Calculated properties

Cs6MnO4 in P63mc
functional: r2SCAN+U
volume: 26.3 Å³ per atom

Ba3Nb4O26Si4Ta2 in Cm
functional: r²SCAN
volume: 14.1 Å³ per atom

L12 CoNi3 in Pm-3m
functional: r²SCAN
volume: 10.6 Å³ per atom

As4Ga2MgSn in I-42m
functional: r2SCAN+rVV10
volume: 24.8 Å³ per atom

Pd9Zn10 in Immm
functional: r²SCAN
volume: 13.9 Å³ per atom

B4Be3Na6O12 in R3c
functional: r²SCAN
volume: 11.5 Å³ per atom

BaLaMoO6Tc in Pc
functional: r2SCAN+U
volume: 13.3 Å³ per atom

CrFeO8Rb4 in P21/m
functional: r2SCANh
volume: 18.3 Å³ per atom